Computed values

- HfO$_{2}$ on SiO$_{2}$/Si(001), Si atom (bonded to 3 O at 1.62 to 1.69 Å and 1 Si at 2.38 Å; 1.3 Å from the defect's centre; 1.1 Å into the amorphous SiO2 from the SiO2/HfO2 interface nearest the channel's upper face) at an O vacancy (charge 0; 2.1 Å into the amorphous SiO2 from the SiO2/HfO2 interface nearest the channel's upper face) in a stack: r2SCAN ΔSCF on HSE06 geometries (remark: atoms' shifts narrowly missed their lab check; one small model of the interface; the frozen core made Si's shifts 12% too large in test molecules) Si 2p CLS vs. the same atom with the defect absent -0.72 eV
- Si3N4 on the polar faces of Al0.25Ga0.75N, Si atom (bonded to 3 N at 1.77 to 1.86 Å; 0.0 Å from the defect's centre; 5.2 Å into the amorphous Si3N4 from the interface at the N face (000-1) of Al0.25Ga0.75N) at a Si dangling bond (backed by three N) (charge -1; 5.2 Å into the amorphous Si3N4 from the interface at the N face (000-1) of Al0.25Ga0.75N) in a stack: r2SCAN ΔSCF on HSE06 geometries (remark: atoms' shifts narrowly missed their lab check; one small model of the interface; the frozen core made Si's shifts 12% too large in test molecules) ΔE$_{B}$(Si 2p) referenced to the average line position inside the a-Si$_{3}$N$_{4}$ layer without the defect -2.54 eV